Computed values

[r²SCAN+rVV10] rhombohedral LaYTe2 (R-3m, rhombohedral): number of electrons in occupied 5p states per Te atom = 4.4, mean energy of the filled tellurium 5p states measured from the Fermi level = -4.35 eV
[r2SCAN] rhombohedral Ce4Fe3B6 (R-3m, rhombohedral): number of electrons in occupied 5d states per Ce atom = 2.5, mean energy of the filled cerium 5d states measured from the Fermi level = -2.51 eV, number of electrons in occupied 4f states per Ce atom = 1.1, mean energy of the filled cerium 4f states measured from the Fermi level = -0.78 eV, number of electrons in occupied 3d states per Fe atom = 6.6, mean energy of the filled iron 3d states measured from the Fermi level = -2.51 eV
[r2SCAN] tetragonal LaPd2ZnAl (P4/nmm, tetragonal): number of electrons in occupied 5d states per La atom = 2.2, mean energy of the filled lanthanum 5d states measured from the Fermi level = -2.43 eV, number of electrons in occupied 4f states per La atom = 0.2, mean energy of the filled lanthanum 4f states measured from the Fermi level = -1.98 eV, number of electrons in occupied 4d states per Pd atom = 9.4, mean energy of the filled palladium 4d states measured from the Fermi level = -3.52 eV
[r2SCAN] La3AcO4Cl4 (Pmm2): number of electrons in occupied 5d states per La atom = 1.2, VBM-referenced center of mass of the occupied La 5d partial DOS = -1.79 eV, number of electrons in occupied 4f states per La atom = 0.2, VBM-referenced center of mass of the occupied La 4f partial DOS = -0.88 eV, number of electrons in occupied 6d states per Ac atom = 1.1, VBM-referenced center of mass of the occupied Ac 6d partial DOS = -1.89 eV
[r2SCAN] hexagonal CaRh3SnGe (P-6m2, hexagonal): number of electrons in occupied 4d states per Rh atom = 8.5, mean energy of the filled rhodium 4d states measured from the Fermi level = -2.34 eV, number of electrons in occupied 5s states per Sn atom = 1.4, mean energy of the filled tin 5s states measured from the Fermi level = -8.17 eV, number of electrons in occupied 5p states per Sn atom = 2.7, mean energy of the filled tin 5p states measured from the Fermi level = -3.53 eV
[r²SCAN+rVV10] Ba6SbI5 (C2/m): number of electrons in occupied 5p states per Ba atom = 6.0, mean energy of the filled barium 5p states measured from the Fermi level = -15.13 eV, number of electrons in occupied 5s states per Sb atom = 1.8, mean energy of the filled antimony 5s states measured from the Fermi level = -9.05 eV, number of electrons in occupied 5p states per Sb atom = 4.9, mean energy of the filled antimony 5p states measured from the Fermi level = -2.30 eV
[r2SCAN] tetragonal CaIn6Sn (P4/mmm, tetragonal): number of electrons in occupied 5s states per In atom = 1.4, mean energy of the filled indium 5s states measured from the Fermi level = -4.69 eV, number of electrons in occupied 5p states per In atom = 1.9, mean energy of the filled indium 5p states measured from the Fermi level = -3.19 eV, number of electrons in occupied 5s states per Sn atom = 1.6, mean energy of the filled tin 5s states measured from the Fermi level = -6.42 eV
[r²SCAN+rVV10] rhombohedral LuOCl (lutetium oxychloride) (R-3m, rhombohedral): number of electrons in occupied 3p states per Cl atom = 5.4, VBM-referenced center of mass of the occupied Cl 3p partial DOS = -1.68 eV